r²SCAN run on PdNbB (space group Cmcm) finished: unscreened plasma frequency = 4.39 eV, r.m.s. Fermi speed = 4.43 ×10⁵ m/s, ρλ = 12.5 ×10⁻¹⁶ Ω m², minimum plasma frequency = 2.86 eV, plasma frequency along the direction where it is highest = 5.08 eV, ρ_0λ along the best axis = 9.74 ×10⁻¹⁶ Ω m²